Simulation summary

We ran r²SCAN and r²SCAN+rVV10 on monoclinic Ba2Ca3Sb4 [P2_1/c] and found that its highest longitudinal-optic (LO) polar mode frequency is 223 cm⁻¹.